Simulation summary

The reaction MoF6 → MoF4* + F* + F* (in which further bonds part too) on bare TiC(100) (1.21 nm² cell) was studied in optB88-vdW//r²SCAN+rVV10 (remark: not checked against measurements; other bonds change too), where its reaction energy (from the separated reactants to the adsorbed products, with the surface annealed) equals -3.70 eV.
Within rev-vdW-DF2, Al(CH3)2I* → Al(CH3)2* + I* on Mo(111) (remark: this method puts whole depositions too far uphill) is found to have a reaction energy (each species adsorbed separately) of -0.49 eV.
Within rev-vdW-DF2, the reaction CH3CH2CH3* → CH3CH2CH2* + H* on Si-terminated Mo3Si(110) (remark: not checked against measurements) is found to have a reaction energy (each species adsorbed separately) of 0.20 eV.
Within RPBE//rev-vdW-DF2, the dissociation of adsorbed cyclo[CH(O)CHCHCHCHCH] into adsorbed C6H6 and O on the Rh(111) surface (remark: not checked against measurements) is found to have a reaction energy (each species adsorbed separately) of -0.92 eV.
the reaction CNH* → CN* + H* on Hf/N-terminated HfN(100) was studied in optB88-vdW//rev-vdW-DF2 (remark: not checked against measurements; the program warned about an electronic state), where its reaction energy (each species adsorbed separately) equals -0.99 eV.
The reaction H* + H* → H2(g) (recombinative desorption) at neighbouring atoms of two dimers in one row (Si-H and Si-H) on H-terminated Si(001)-(2×1) with one As atom in the nearest equivalent surface site not bonded to the reaction site (As not H-terminated, 2.36 nm² slab cell) was studied in RPBE//r²SCAN+rVV10 (remark: not checked against measurements), where its reaction energy (to the separated products) equals 2.09 eV, its reaction energy (to the adsorbed products, before desorption) equals 2.11 eV and its desorption energy of the gaseous product equals -0.02 eV.
the reaction TiCpCl2* + AlH(CH3)2Cl* → Ti(CH3)CpCl2* + AlH(CH3)Cl* on Al-terminated γ-TiAl(110) was studied in optB88-vdW//rev-vdW-DF2 (remark: this method puts whole depositions too far uphill; a bond is so stretched that an adsorbate may be little more than its pieces), where its reaction energy (each species adsorbed separately) equals 0.50 eV.
Within optB88-vdW//rev-vdW-DF2, the reaction Al(C2H5)3* + RhCl3* → Al(C2H5)3Cl* + RhCl2* on Al/Rh-terminated RhAl(110) (remark: this method puts whole depositions too far uphill) is found to have a reaction energy (each species adsorbed separately) of -0.43 eV.